Q: What does LAK on r²SCAN geometries give for an O atom (bonded to 3 In and 1 Ga; 2.48 Å from the defect) at an O vacancy holding one H (charge -1; as H on metal; the missing O was bonded to 1 In, 1 Ga and 1 Zn; nearest metals Ga at 1.5 Å, Zn at 1.7 Å, In at 2.3 Å, Zn at 3.0 Å and Zn at 3.3 Å) in amorphous InGaZnO4 with a low mass density of 5.24 g cm⁻³ (remark: such values missed their lab check; a learned potential made the glass; it may ionize in a larger cell; metals trap two of the electrons, and in HSE06 such forms are almost never as stable as charge +1)?
A: The C_Q(¹⁷O) is -3.21 MHz.

Task: estimate the LAK on r²SCAN geometries result for an O atom (bonded to 1 In and 2 Ga; 3.62 Å from the defect) at interstitial H (charge -1; as a hydroxyl; nearest metals Ga at 2.4 Å, Ga at 2.6 Å, Ga at 2.7 Å, Ga at 2.7 Å and Ga at 2.8 Å) in amorphous In-Ga oxide (In:Ga = 1:5) (remark: such values missed their lab check; a learned potential made the glass; metals trap two of the electrons, and in HSE06 such forms are almost never as stable as charge +1).
Answer: C_Q(¹⁷O) 6.07 MHz

Task: estimate the HSE06 on r²SCAN geometries result for an O atom (bonded to 3 In and 1 Ga at 1.91 to 2.46 Å) in In-Ga-O in the amorphous phase (In:Ga at. ratio 2:1) (undefected host, quenched structure no. 4) (remark: such values missed their lab check; a learned potential made the glass; the sign means little, as η is near 1).
Answer: C_Q(¹⁷O) 2.26 MHz

Task: estimate the HSE06 on r²SCAN geometries result for an O atom (bonded to 2 Ga and 1 Zn; 2.67 Å from the defect) at interstitial H (charge -1; as a hydroxyl; nearest metals Ga at 2.5 Å, Zn at 2.6 Å, Ga at 2.7 Å, Zn at 2.8 Å and Ga at 3.0 Å) in amorphous Ga-Zn oxide (Ga:Zn = 5:1) (remark: such values missed their lab check; a learned potential made the glass; metals trap two of the electrons).
Answer: C_Q(¹⁷O) 5.02 MHz

Task: estimate the LAK on r²SCAN geometries result for an O atom (bonded to 2 In and 1 Ga; 3.60 Å from the defect) at interstitial H (charge -1; as a hydroxyl; nearest metals Ga at 2.4 Å, Ga at 2.5 Å, In at 2.5 Å, Ga at 3.3 Å and Ga at 3.5 Å) in amorphous In-Ga-Zn oxide (In:Ga:Zn = 1:4:1) (remark: such values missed their lab check; a learned potential made the glass; the structure isn't a minimum in HSE06; metals trap two of the electrons, and in HSE06 such forms are almost never as stable as charge +1; includes a lasting rearrangement of the glass).
Answer: C_Q(¹⁷O) 4.96 MHz

Q: What does r²SCAN give for an O atom (bonded to 1 In and 3 Zn at 1.89 to 2.23 Å) in amorphous mixed oxide of indium, gallium and zinc in the atomic proportions 1:3:6 (undefected host, quenched structure no. 5) (remark: such values missed their lab check; a learned potential made the glass)?
A: The C_Q(¹⁷O) is -1.16 MHz and the EFG asymmetry parameter η is 0.82.

Task: estimate the r²SCAN result for an O atom (bonded to 1 In and 2 Ga; 2.74 Å from the defect) at interstitial H (charge -1; as a hydroxyl; nearest metals In at 2.6 Å, In at 2.6 Å, Ga at 2.7 Å, In at 2.7 Å and Ga at 3.0 Å) in amorphous mixed oxide of indium, gallium and zinc in the atomic proportions 3:2:1 (remark: such values missed their lab check; a learned potential made the glass; it may ionize in a larger cell; metals trap two of the electrons, and in HSE06 such forms are almost never as stable as charge +1).
Answer: C_Q(¹⁷O) 6.38 MHz and EFG asymmetry parameter η 0.43

Q: What does r²SCAN give for an O atom (bonded to 1 In and 2 Ga; 3.28 Å from the defect) at interstitial H (charge +1; as a hydroxyl; nearest metals Ga at 2.5 Å, In at 2.6 Å, Ga at 2.7 Å, Ga at 2.8 Å and In at 3.2 Å) in In-Ga-O in the amorphous phase (In:Ga at. ratio 1:2) (remark: such values missed their lab check; a learned potential made the glass)?
A: The C_Q(¹⁷O) is 5.31 MHz and the EFG asymmetry parameter η is 0.05.

Task: estimate the HSE06 on r²SCAN geometries result for an O atom (bonded to 3 In and 1 Zn; 2.46 Å from the defect) at interstitial H (charge +1; as a hydroxyl; nearest metals Zn at 2.5 Å, In at 2.6 Å, Zn at 2.6 Å, Zn at 2.6 Å and In at 3.0 Å) in amorphous In-Zn oxide (In:Zn = 1:2) (remark: such values missed their lab check; a learned potential made the glass; includes a lasting rearrangement of the glass).
Answer: C_Q(¹⁷O) -3.16 MHz

Task: estimate the HSE06 on r²SCAN geometries result for an O atom (bonded to 2 Ga and 1 Zn; 3.78 Å from the defect) at an O vacancy with one H 2.6 Å away (charge -1; as H on metal; the missing O was bonded to 3 Ga; the metals nearest to the vacant site are Ga at 1.4 Å, Ga at 1.6 Å, Ga at 2.2 Å, Ga at 3.4 Å and Zn at 3.4 Å) in Ga-Zn-O in the amorphous phase (Ga:Zn at. ratio 2:1) (remark: such values missed their lab check; a learned potential made the glass; metals trap two of the electrons).
Answer: C_Q(¹⁷O) 5.27 MHz

Q: What does LAK on r²SCAN geometries give for an O atom (bonded to 1 In and 3 Ga; 3.94 Å from the defect) at interstitial H (charge -1; as a hydroxyl; nearest metals Ga at 2.3 Å, In at 2.7 Å, In at 2.8 Å, In at 3.1 Å and Ga at 3.2 Å) in amorphous mixed oxide of indium, gallium and zinc in the atomic proportions 2:3:1 (remark: such values missed their lab check; a learned potential made the glass; it may ionize in a larger cell; metals trap two of the electrons, and in HSE06 such forms are almost never as stable as charge +1)?
A: The C_Q(¹⁷O) is 2.77 MHz.

Q: What does LAK on r²SCAN geometries give for an O atom (bonded to 2 In and 2 Zn; 3.71 Å from the defect) at interstitial H (charge +1; as a hydroxyl; nearest metals Ga at 2.4 Å, Ga at 2.8 Å, Ga at 2.8 Å, Zn at 2.8 Å and Ga at 2.9 Å) in amorphous mixed oxide of indium, gallium and zinc in the atomic proportions 1:2:1 (remark: such values missed their lab check; a learned potential made the glass; includes a lasting rearrangement of the glass)?
A: The C_Q(¹⁷O) is 2.08 MHz.